Simulation summary

We ran N12 on a Sn(Sb) center in NaMgSb [P4/nmm] (on 1 of 16 sublattice sites) and found that its substitution energy E_sub is 1.09 eV.

When a Te(As) center in ordered In0.75Al0.25As [I-42m] (on 1 of 16 sublattice sites) is calculated with DFT (PBEsol), the substitution energy E_sub is 0.57 eV.

When Al substituting for As in ScPd5As [P4/mmm] (1 in 4) is calculated with r²SCAN-L (remark: doubtful: it includes the strain energy of another functional's geometry), the substitution energy E_sub is -0.93 eV.

We ran r²SCAN+SOC on a Sb(As) center in LiRaAgAs2 [I-4m2] (on 1 of 10 sublattice sites) (remark: doubtful: it includes the strain energy of another functional's geometry) and found that its substitution energy E_sub is 0.19 eV.

When Br substituting for O (site 2 of 6) in Sc3ZrO6 [P21/m] (1 in 24) is calculated with DFT (r2SCAN), the substitution energy E_sub is 6.94 eV.

When a Zr(Li) center in antifluorite dilithium oxide (on 1 of 32 sublattice sites) is calculated with DFT (LDA) (remark: doubtful: it includes the strain energy of another functional's geometry), the substitution energy E_sub is 6.23 eV.

When a Cd(In) center (site 2 of 4) in In4AlPSb4 [Cm] (on 1 of 12 sublattice sites) is calculated with hybrid DFT (HSE06) (remark: doubtful), the substitution energy E_sub is 0.71 eV.

We ran DFT (r2SCAN) on a Cl(Te) center in Sn2SSe2Te [C2/m] (on 1 of 4 sublattice sites) and found that its substitution energy E_sub is -1.20 eV.

When Cd substituting for Ag in RaAgSF [P4/nmm] (1 in 8) is calculated with r²SCAN+rVV10, the substitution energy E_sub is 0.71 eV.

We ran DFT (r2SCAN) on a Co(Cu) center in Pt3Cu2Al10 [I4/mmm] (on 1 of 4 sublattice sites) and found that its substitution energy E_sub is -0.02 eV.

We ran DFT (r2SCAN) on a Bi(Ta) center in TiTaSn4 [I4/mcm] (on 1 of 4 sublattice sites) and found that its substitution energy E_sub is 1.39 eV.

When a Ni(Al) center (next to 2 Al and 10 Pt) in Pt5Al3 [Pbam] (on 1 of 12 sublattice sites) is calculated with DFT (PBEsol), the substitution energy E_sub is 1.92 eV.

When Li substituting for Ga in HfNiGa [P-62m] (1 in 9) is calculated with PET-OMat-S (machine-learned potential), the substitution energy E_sub is 1.18 eV.

When an Al(Sn) center (6-fold site) in Ni3Sn2 [C2/m] (on 1 of 12 sublattice sites) is calculated with AM05 (remark: doubtful: it includes the strain energy of another functional's geometry), the substitution energy E_sub is -0.37 eV.

We ran SevenNet-0 (machine-learned potential) on a F(O) center in CuRh2O4 [Fd-3m] (on 1 of 16 sublattice sites) and found that its substitution energy E_sub is -0.79 eV.

When Ni substituting for Ir in IrP2 [P21/c] (1 in 12) is calculated with SevenNet-l3i5 (machine-learned potential), the substitution energy E_sub is 1.13 eV.

We ran PET-MAD-S 1.6 (machine-learned potential) on a Ti(Ta) center in HfTa2Nb3N6 [P-6m2] (on 1 of 8 sublattice sites) and found that its substitution energy E_sub is -1.40 eV.

We ran DFT (r2SCAN) on a Bi(Sb) center (next to 3 Ca, 1 Hf and 2 Zr) in Ca2HfZrSb4 [P2/m] (on 1 of 16 sublattice sites) and found that its substitution energy E_sub is 0.55 eV.

We ran hybrid DFT (HSE06) on a Se(P) center in Ga3Al3N4P2 [P-4m2] (on 1 of 8 sublattice sites) (remark: doubtful: it includes the strain energy of another functional's geometry) and found that its substitution energy E_sub is 0.94 eV.

When a Sn(Si) center (site 2 of 3) in CoSi4 [P3_121] (on 1 of 24 sublattice sites) is calculated with optPBE-vdW (remark: doubtful: it includes the strain energy of another functional's geometry), the substitution energy E_sub is 0.70 eV.

When Ti substituting for Zr in Zr2Pd9Cu [P4/mmm] (1 in 4) is calculated with DFT (PBEsol), the substitution energy E_sub is 0.73 eV.

When a Se(N) center in rock-salt zirconium(III) nitride (on 1 of 27 sublattice sites) is calculated with r²SCAN+D3(BJ)-ATM, the substitution energy E_sub is 4.38 eV.

When a Cd(Ga) center in Ga3VO7 [R3m] (on 1 of 9 sublattice sites) is calculated with TPSS (remark: doubtful: it includes the strain energy of another functional's geometry), the substitution energy E_sub is 3.84 eV.

We ran DFT (PBEsol) on a Pb(Al) center in Nb3Mo3PtAl [R3] (on 1 of 4 sublattice sites) and found that its substitution energy E_sub is 1.74 eV.

When an In(Ga) center (8-fold site) in MgCo4Ga3 [R-3m] (on 1 of 12 sublattice sites) is calculated with MS-B86bl (remark: doubtful: it includes the strain energy of another functional's geometry), the substitution energy E_sub is 1.40 eV.

When an Ag(Ti) center in ordered Hf0.5Ti0.5B2 [I-4m2] (on 1 of 9 sublattice sites) is calculated with DFT (LDA) (remark: doubtful: it includes the strain energy of another functional's geometry), the substitution energy E_sub is 6.72 eV.

We ran r²SCAN+rVV10 on a Bi(Pb) center (7-fold site) in Pb3Zr2TiO9 [Cm] (on 1 of 9 sublattice sites) and found that its substitution energy E_sub is 1.90 eV.

When a Sb(Se) center in ordered CdSe0.5Te0.5 [Pmc2_1] (on 1 of 8 sublattice sites) is calculated with DFT (PBEsol), the substitution energy E_sub is 2.04 eV.

When a Ti(V) center in NiVO4 [Imma] (on 1 of 6 sublattice sites) is calculated with r²SCAN+rVV10 (remark: doubtful: it includes the strain energy of another functional's geometry), the substitution energy E_sub is -0.53 eV.

We ran PET-OMAD-S (machine-learned potential) on P substituting for N (site 1 of 4) in TiNbW4N6 [Pmm2] (1 in 12) and found that its substitution energy E_sub is 2.30 eV.

When an Ag(Bi) center (site 2 of 3) in nevskite (bismuth monoselenide) (on 1 of 18 sublattice sites) is calculated with MACE-MPA-0+D3(BJ) (machine-learned potential), the substitution energy E_sub is 0.78 eV.

We ran DFT (r2SCAN) on Ga substituting for Cr in MgCrO3 [R-3] (1 in 8) and found that its substitution energy E_sub is 0.86 eV.